Within transition-state theory on rev-vdW-DF2//r2SCAN+rVV10, the reaction SiH3* → SiH2* + H* (decomposition of an adsorbed fragment; the group's H moves to a surface Si atom that is three or more bonds from its site, and its Si atom bonds to a surface Ge atom that is two bonds from its site) at the two atoms of one dimer (Si-SiH3 and Si-H) on otherwise clean Si(001)-2×1, with one Ge atom in the nearest like top site that isn't bonded to the site (2.36 nm² cell) (remark: r2SCAN+rVV10 missed its lab check on barriers; a spin crossing wasn't calculated; a structure isn't fully relaxed) is found to have a log10 of the rate constant of crossing the barrier in s⁻¹ (400 °C) of 5.4, a log10 of the rate constant of crossing the barrier in s⁻¹ (600 °C) of 7.0, a log10 of the rate constant of crossing the barrier in s⁻¹ (800 °C) of 8.1 and a log10 of the rate constant of crossing the barrier in s⁻¹ (1000 °C) of 8.8. Substitutional B on the C site complexed with a F interstitial (B_{C}–F_{i}) in 4H-silicon carbide [P63mc, No. 186] (4H polytype, charge +1, spin 1/2, on the quasi-cubic site of C, about Cs symmetry, nucleus: Si with 3 C at 1.84 to 1.87 Å and 1 B at 2.08 Å, 2.08 Å from the atom with the most spin) was studied in PBEsol on HSE06 geometries, where its net spin on the atom (in its Voronoi cell) equals 0.118 electrons. The reaction [C6H5N]H* + TaCl5 → [C6H5N]TaCl4* + HCl at a full inhibitor layer of aniline (bound by aniline → C6H6N* + ½ H2; 2.6 per nm²) on pristine Mo(110) (1.54 nm² periodic slab model) was studied in optB88-vdW//r2SCAN+rVV10 (remark: not checked against measurements), where its transition-state energy (relative to the separated reactants) equals 0.01 eV, its activation barrier (from the adsorbed state) equals 1.05 eV, its reaction energy (from the separated reactants to the adsorbed products) equals -0.58 eV and its reaction energy (from the separated reactants to the separated products) equals -0.01 eV. Within PBEsol + a wind-force scattering model, the exchange of a host Cu atom with a neighboring Cu vacancy in copper [Fm-3m, No. 225] (jump distance 2.53 Å, fractional displacement (0, 0.5, 0.5)) (remark: the same calculation in r2SCAN missed its lab check) is found to have an electron-wind coefficient K, the wind's effective charge times the resistivity (negative if pushed along the electron flow) (current along the jump) of -52 μΩ cm. Within HSE06, substitutional Si on the Hf site complexed with an O monovacancy (Si_{Hf}–V_{O}) in monoclinic hafnium oxide (charge +1, spin 1/2, on the O site with 3 Hf at a mean 2.08 Å, about C1 symmetry, nucleus: O with 1 Si at 1.72 Å and 3 Hf at 2.23 to 2.58 Å, 3.86 Å from the atom with the most spin) (remark: this charge is never the stable one) is found to have a principal ¹⁷O hyperfine value (smallest in size) of -16.3 MHz, a principal ¹⁷O hyperfine value (middle in size) of -16.8 MHz, a principal ¹⁷O hyperfine value (largest in size) of -29.4 MHz and a core-polarization part of the isotropic ¹⁷O hyperfine coupling of 2.71 MHz. Within LC-ωPBE-D3(BJ)/SMD//B3LYP-D4, the aqueous cleavage of the Si-Si bond of SiH2(OH)-SiH2BH3⁻ (a cluster model of boron-doped silicon) by water (neat H₂O, direct path not via an adduct, 3 added explicit H₂O) (remark: this method missed its lab check) is found to have a Gibbs energy of the reactant complex relative to the separated reactants (25 °C) of 18.4 kJ/mol, a Gibbs energy of the transition state relative to the separated reactants (Si-O forms, Si-Si breaks and 4 H transfers, 25 °C) of 188.8 kJ/mol and a Gibbs energy of the product complex relative to the separated reactants (25 °C) of -80.2 kJ/mol. Within HSE06, substitutional As on the Zn site (As_{Zn}) in zincite (zinc oxide) (charge +2, spin 1/2, about C3v symmetry, nucleus: Zn with 4 O at 1.93 to 2.09 Å, 3.33 Å from the atom with the most spin, mean of 6 alike) (remark: this charge is never the stable one; the isotropic part lacks core polarization) is found to have a principal ⁶⁷Zn hyperfine value (smallest in size) of 5.71 MHz, a principal ⁶⁷Zn hyperfine value (middle in size) of 6.04 MHz and a principal ⁶⁷Zn hyperfine value (largest in size) of 7.81 MHz. the reaction Al(EtCp)(CH3)* → Al(EtCp)* + CH3* on Al/Ni-terminated NiAl(110) was studied in r2SCAN+rVV10//rev-vdW-DF2 (remark: this method puts whole depositions too far uphill), where its reaction energy (each species adsorbed separately) equals -0.36 eV. An O atom (bonded to 1 In, 1 Ga and 2 Zn at 1.90 to 2.19 Å) in low-density a-InGaZnO4 model with ρ = 5.24 g·cm⁻³ (no defects, quench #5) was studied in r2SCAN (remark: such values missed their lab check; a learned potential made the glass; the sign means little, as η is near 1), where its quadrupole coupling C_Q of ¹⁷O equals -3.07 MHz and its field-gradient asymmetry η equals 0.91. A H interstitial complexed with a H interstitial (H_{i}–H_{i}) in alpha-alumina [R-3c, No. 167] (defect charge +2, C1 point symmetry) was studied in PBEsol at r2SCAN's lattice, where its bond length H-O (the shortest at the defect) equals 1.012 Å, its distance H···O (to the nearest acceptor that the other of the defect's two H faces) equals 1.637 Å, its bond length H-O (the 2nd shortest at the defect) equals 1.015 Å and its distance H···O (to the nearest acceptor that one of the defect's two H faces) equals 1.64 Å. The reaction ZnEt2 → ZnEt* + Et* (dissociative adsorption) on TiN(100) surface, no adsorbates or surface termination groups (1.16 nm² simulation cell) was studied in r2SCAN+rVV10 (remark: not checked against measurements), where its adsorption energy before reaction (negative if bound) equals -1.27 eV and its reaction energy (from the separated reactants to the product) equals -0.72 eV. Within HSE06 on r2SCAN geometries, an In atom (neighbours O at 2.00, 2.06, 2.09 and 2.13 Å; nearest metal Zn at 3.06 Å; 2.46 Å from the defect) at an O vacancy (charge +1; the missing O was bonded to 3 In and 1 Zn; nearest metals Zn at 1.8 Å, In at 2.3 Å, In at 2.5 Å, In at 2.8 Å and In at 2.9 Å) in a-InGaZnO (In:Ga:Zn = 5:1:6) (remark: not checked against measurements; a learned potential made the glass; it may ionize in a larger cell; this method's Ga and In couplings were 30 to 70% too small in two measured radicals; the isotropic part lacks core polarization; this form is never the stable one in HSE06) is found to have an isotropic ¹¹⁵In hyperfine coupling of 110 MHz, a principal ¹¹⁵In hyperfine value (smallest in size) of 103 MHz, a principal ¹¹⁵In hyperfine value (middle in size) of 104 MHz and a principal ¹¹⁵In hyperfine value (largest in size) of 122 MHz. A full inhibitor layer of pyrrole (bound by pyrrole + OH* → C4H4N* + H2O) on amorphous SiO2 with 4.1 OH per nm² (1.45 nm² cell, 2.8 molecules per nm²) was studied in r2SCAN+rVV10 (remark: one patch of a glass that a learned potential made; the full layer is unfavourable at 200 °C and 100 Pa; the slab has a lower form; this layer may not form), where its diameter of the widest opening once the most weakly held molecule is removed equals 6.9 Å, its fraction of the surface covered by the molecules' van der Waals spheres equals 0.57, its diameter of the widest opening equals 4.4 Å and its mean height of the molecules' top atoms above the surface equals 2.8 Å. the gas-phase dissociative ionization e⁻ + BF3(OMe2) → BF2(OMe2) + F⁺ + 2 e⁻ was studied in PBE0-D3(BJ)//ωB97X-D3(BJ) (remark: not checked against measurements), where its thermochemical threshold energy at 0 K equals 24.62 eV. An O atom (bonded to 3 In at 2.09 to 2.14 Å) in amorphous In-Zn oxide (In:Zn = 2:1) (defect-free, quenched sample 2) was studied in LAK on r2SCAN geometries (remark: such values missed their lab check; a learned potential made the glass), where its quadrupole coupling C_Q of ¹⁷O equals 5.18 MHz. Within harmonic transition-state theory on r2SCAN+rVV10//rev-vdW-DF2, splitting of SiH3OH* into co-products SiH3* and OH* on the (0001) face of ruthenium (remark: the same calculation in rev-vdW-DF2 missed its lab check on barriers; it probably has a faster way to split; only an estimate, as no saddle converged; a reactant or product has no intact minimum) is found to have a log10 of the backward rate constant in s⁻¹ (300 °C, per site at unit coverages) of 5.8.